Calculated properties

Task: estimate the DFT-r2SCAN result for a B-for-C substitution (BC) (site 2 of 4) in MoNb₄Ta₂C₇ (space group R-3m) (B doping level: 14.3%).
Answer: mean density of states in a window of roughly ±0.4 eV centred on E_F 0.377 states/eV per atom

Q: What does r2SCAN+SOC give for Y3NbRu4 (space group P4/mmm)?
A: The mean density of states in a window of roughly ±0.4 eV centred on E_F is 0.483 states/eV per atom.